Simulation summary

GGA-PBE predicts that orthorhombic Nb-Ru compound Nb3Ru5 [Cmmm] has a mass per unit volume of 10.55 g/cc, an E_hull (compound itself excluded from the hull) of -60 meV per atom, an energy of cohesion of 7.06 eV atom⁻¹ and a N(E_F) of 0.65 per eV per atom.
r²SCAN gives cubic protactinium nitride PaN [Fm-3m] a mass per unit volume of 13.46 g/cc, an E_hull (compound itself excluded from the hull) of -160 meV per atom, an energy of cohesion of 7.37 eV atom⁻¹ and a N(E_F) of 0.55 per eV per atom.
r²SCAN gives tetragonal strontium gold oxide SrAu2O4 [I4_1/a] a high-frequency dielectric constant ε_∞ (r2SCAN) of 5.84.
r²SCAN predicts that orthorhombic SrH3F5 [Cmce] has a V/N of 10.9 Å³ per atom.
r2SCAN, of the electrons alone, at long wavelengths predicts that orthorhombic BiSBr [Pnma] has a linear birefringence of 0.272 and a RI of 2.847.
r2SCAN, for the best-conducting or the mean polarisation gives tetragonal scandium titanium rhodium phosphide ScTiRh5P2 [P4/mmm] (wavelength: 405, thickness: 10) an E_pl of the lowest plasmon mode (best-conducting or average polarization) of 18.58 eV.
r2SCAN+rVV10 gives hexagonal Ni-In-Ga compound Ni3In2Ga [P6/mmm] a V/N of 15.9 Å³ per atom.
r²SCAN predicts that hexagonal thorium rhodium silicide ThRhSi [P-6m2] has a mass per unit volume of 9.80 g/cc, an E_hull (compound itself excluded from the hull) of 54 meV per atom, an energy of cohesion of 6.36 eV atom⁻¹ and a N(E_F) of 0.91 per eV per atom.
r²SCAN gives tetragonal Ta3Ca2Sr2KS12 [I-42d] a ΔH_f of -1.65 eV atom⁻¹.
r2SCAN, from the optical spectrum predicts that rhombohedral Hf-Cu-Be compound HfCu4Be [R3m] has a conduction-electron plasma energy of 1.89 eV.
phonons alone in PBEsol, at 300 K gives hexagonal potassium strontium copper iodide KSr2Cu2I2 [P-6m2] an electronic mean free path ℓ at T = 300 K of 11.2 nm.
r2SCAN, from the Fermi surface gives monoclinic Hf6SbTe [C2] a ⟨ħω_p⟩ of 1.77 eV.
r2SCAN+rVV10 predicts that cubic rubidium barium arsenide RbBaAs [F-43m] has a ΔH_f of -0.90 eV atom⁻¹.
r2SCAN, at 300 K with vibrations gives hexagonal thulium iridium boride Tm2Ir9B6 [P6/mmm] a r2SCAN volume at 300 K including vibrational effects of 13.77 Å³ per atom.
r²SCAN gives LuAu3 [I4/mmm] a mass per unit volume of 16.68 g/cc, an E_hull (compound itself excluded from the hull) of 44 meV per atom, an energy of cohesion of 4.34 eV atom⁻¹ and a N(E_F) of 0.36 per eV per atom.
r²SCAN gives tetragonal copper bromide CuBr [P4/nmm] a high-frequency dielectric constant of 4.35, a lowest optical phonon frequency at Γ of 40 cm-1 and a highest zone-centre phonon wavenumber with the longitudinal-optical (LO) correction of 181 cm-1. In the lab, CuBr (zincblende, F-43m) shows an electronic permittivity of 4.08.
r²SCAN gives hexagonal lead niobium sulfide PbNbS2 [P6_3/mmc] a width of the hyperbolic energy window of 0.38 eV, a CIELAB chroma of 3, a lightness in CIE L*a*b* colour space of 69, a CIE a* of -1, a colour coordinate b* of -3 and a minimum principal-axis plasma energy ħω_p,min of 2.61 eV.
r²SCAN gives cubic Sc-Ru-Pd compound Sc2RuPd [Fm-3m] a minimum over directions of the r2SCAN phonon-limited resistivity ρ at 300 K of 4.98 μΩ-cm, a ρ_max/ρ_min over crystal directions in r2SCAN of 1, a phonon-limited resistivity at 77 K from the Ziman formula (r2SCAN) of 0.70 μΩ-cm, a r2SCAN relative temperature coefficient of the electron-phonon resistivity, d(ln ρ)/dT, at 300 K of 0.37 % per K, a Drude relaxation time at 300 K of 55.3 fs and an intraband plasma energy at the r2SCAN level of 4.21 eV.
GW (G0W0 from r2SCAN) predicts that tetragonal Mg4GeS5 [I4] (start: r²SCAN) has a computed E_gap of 2.51 eV.
r2SCAN+D4 predicts that half-Heusler IrTaGe has a net magnetization of 0.00 Bohr magnetons per atom.
r²SCAN predicts that tetragonal LaNaOS [P4/nmm] has a high-frequency dielectric constant of 4.52.
DD-r2SCANH with spin-orbit coupling gives orthorhombic NbAc2O4N [Pnma] a computed E_gap of 4.26 eV.
HSE06, of the electrons alone, at long wavelengths gives CsLu(CO3)2 [P-4m2] a linear birefringence of 0.005 and a RI of 1.488.
r2SCAN+rVV10 predicts that cubic Th-Rh-Bi compound ThRhBi [F-43m] has a ΔH_f of -0.96 eV atom⁻¹.